Calculated properties

Within HSE06, the point defect Ga_B in monoclinic Ca3IrNi6B2 [C2/m, no. 12] (1 out of 6) is found to have an electronic density of states near the Fermi level (within about 0.4 eV) of 0.358 states/eV per atom.

The neutral point defect Vac_S (site 1 of 2) in monoclinic AgS2 [P2/c, no. 13] (24-atom cell, Ag-rich growth conditions) was studied in LDA (remark: doubtful: it includes the strain energy of another functional's geometry), where its ΔEf equals 1.7 eV.

Within r2SCAN, the (100) surface plane of tetragonal Rb2AgBiCl6 (rubidium silver bismuth chloride) [I4/m, no. 87] (d_slab = 3.7 Å) is found to have a surface energy per unit area of 0.3 J m-2.

Within r2SCAN, the point defect Cd_Pt in L12 Pt3Sn [Pm-3m, no. 221] (1 out of 24) is found to have an electronic density of states near the Fermi level (within about 0.4 eV) of 0.295 states/eV per atom.

tetragonal TaMo5Mn2Ru4 [I4mm, no. 107] was studied in r2SCAN, where its electronic density of states near the Fermi level (within about 0.4 eV) equals 1.069 states/eV per atom.

Within HISS, a freestanding sheet of monoclinic PtV2Te6 [C2/m, no. 12] (1 monolayer) is found to have a magnetic moment of 0.4 μ_B/atom.

The point defect Te_Br (site 2 of 2) in monoclinic KTl2Br3 [C2/m, no. 12] (1 out of 15) was studied in PBEsol, where its substitution energy E_sub equals 2.5 eV.

hexagonal SrPd3Au2 [P6/mmm, no. 191] was studied in r2SCAN, where its lattice parameter a equals 5.517 angstrom and its unit-cell parameter c equals 4.475 angstrom.

tetragonal BaSrCu2S2F2 [P4mm, no. 99] was studied in WC, where its calculated widest gap in the density of states around EF equals 1.697 eV and its calculated energy gap between occupied and unoccupied states equals 1.697 eV.

Within rev-vdW-DF2, the (0001) surface of Pd3In [P63/mmc] (11.3 Å film) (remark: doubtful) is found to have an electronic density of states near the Fermi level (within about 0.2 eV) of 0.804 states/eV per atom.

a tetragonal Nb6VPd(100) slab [I4/mmm, no. 139] (d_slab = 4.6 Å) was studied in r2SCAN, where its surface energy per unit area equals 2.2 J m-2.

Within r2SCAN+SOC, hexagonal MoRu5 [P-6m2, no. 187] is found to have an electronic density of states near the Fermi level (within about 0.4 eV) of 0.893 states/eV per atom.

Within r2SCAN, the (010) surface of Y2CuAl3 [Cm] (6.6 Å film) is found to have an electronic density of states near the Fermi level (within about 0.2 eV) of 0.582 states/eV per atom.

Within PBEsol, the neutral point defect Zn_Te in tetragonal Zn4Se3Te [I-42m, no. 121] (supercell size: 32 atoms, reference: pure elements) (remark: doubtful) is found to have a ΔEf of 3.6 eV.

The (100) surface of BeHgS2 [Pna21] (9.6 Å film) was studied in HSE12s, where its ionization energy equals 6.7 eV.

Within PET-OMat-S (machine-learned potential), monoclinic Sn3Si3C4Ge2 [Cm, no. 8] is found to have a formation energy per atom of 0.5 eV/atom.